1. HfFeIrGa (F4̄3m): MACE-MPA-0 (machine-learned potential) vL (polycrystal) 4.571 km/s, aggregate shear-wave velocity VS 2.384 km/s, Debye temperature from elastic constants 322.4 K
2. 4H hexagonal Ag, -2% biaxial strain in the (0001) plane: GFN1-xTB (tight binding) E(ε) − E(0) 6.851 meV per atom, average of the two in-plane principal stresses (tension taken as positive) -3.042 GPa
3. InGaAs₂O₈ (C2): PBEsol low-frequency dielectric constant 6.1
4. PbBi₂S₄ (R3̄m): HSE06 calculated direct gap Eg,dir 1.368 eV
5. Na₂SrSbF (P4/mmm): evGW0@r²SCAN calculated energy band gap 2.16 eV
6. Li₂TlPBr₆ (R3̄): HSE06 volume per atom 30.5 A^3/atom
7. YRhSi (P4/nmm): SevenNet-0 (machine-learned potential) E_f -1.04 eV atom⁻¹
8. YAuZnAl₂ (I4mm): MACE-MPA-0 (machine-learned potential) GH 37.93 GPa, Hill-averaged Young's modulus 100.0 GPa, C11 117.8 GPa, C12 68.12 GPa, C13 78.77 GPa, C33 146.9 GPa
9. CoPt₄Ni (P4/mmm), +0.75% uniaxial strain along [100]: EAM (force field) volume per atom 13.5 A^3/atom
10. Ba2LuPO6 (Fm-3m), +0.8% biaxial strain in the (001) plane: PBEsol+D3(BJ) volume per atom 12.4 A^3/atom
11. Tl₂MgF₄ (I4/mmm): HSEsol (remark: without LO-TO splitting) ω_max(Γ) 465 cm^-1
12. BeCd₃Te₃Se (R3m): LDA (remark: doubtful: it includes the strain energy of another functional's geometry) E_f -0.36 eV atom⁻¹
13. half-Heusler MgNiSb: PBEsol E_f -0.42 eV atom⁻¹
14. Ni₃Si (Fm3̄m): r²SCAN+rVV10 D(E) averaged from about 0.2 eV below to about 0.2 eV above EF 0.640 states/eV per atom, mean Fermi velocity ⟨vF⟩ 4.724 10⁵ m/s
15. Rb₄HClBr₂ (P2/m), -2% uniaxial strain along [001]: CHGNet 0.3.0+D3(BJ) (machine-learned potential) volume per atom 36.6 A^3/atom
16. Ti₃Mn₂Fe (P4/mmm), +1.5% biaxial strain in the (001) plane: PBEsol (remark: without LO-TO splitting) ω_max(Γ) 335 cm^-1